Calculated properties

TaP (tantalum phosphide) (I4_1md), cleavage along the (001) plane, NbAs-type structure, cut between atomic planes 1.90 Å apart, with Ta outermost on one side and P on the other / r2SCAN+rVV10 on r2SCAN geometries (remark: not checked against measurements; r2SCAN probably overstates the clean faces' magnetism) / unrelaxed cleavage energy (total for both faces): 5.94 J/m^2 / σ_max of the rigid traction–separation curve (estimated at the r²SCAN peak position): 40.4 GPa
fcc-Ir(111)/melt-quenched-Ti3SiN4/fcc-Ir(111) stack with a barrier of about 10 Å, the lowest in energy of 3 small samples, listed from the bottom up, close-packed rows parallel, the two leads aligned / r²SCAN (remark: this method missed its lab check; a learned potential made the glass; the film has at least partly crystallized; it has moments that may be an artifact) / unrelaxed work of separation at the weakest rigid cut: 3.95 J/m^2 / W_sep (relaxed) at the weakest rigid cut: 3.69 J/m^2 / unrelaxed W_ad, lower Ir/Ti3SiN4: 5.29 J/m^2 / rigid work of separation between the Ti3SiN4 and the upper Ir: 4.51 J/m^2